| Crystal | System | Method | Effective coordination number around Mg | Average bond distance of Mg to its bonded neighbors [Å] | Effective coordination number around Zr | Average bond distance of Zr to its bonded neighbors [Å] | Effective coordination number around O | Average bond distance of O to its bonded neighbors [Å] |
|---|---|---|---|---|---|---|---|---|
| m-phase ZrO$_{2}$ (P21/c), Mg dopant at 3.12% of cation sites, O vacancies at 1.56% (charge-compensating) and 3.12% (uncompensated) of O sites | stress-free, one quasi-random Zr31MgO61 cell | r2SCAN+rVV10 | 5.7 | 2.111 | 6.4 | 2.136 | 3.4 | 2.137 |